Simulation summary

CAM-B3LYP run on cadmium oxide CdO [#87] finished: lowest Γ-point phonon frequency excluding acoustic modes (imaginary reported as negative) = 45.27 cm⁻¹
r2SCAN run on WMoRu2 intermetallic [#139] finished: E_form = 0.08 eV per atom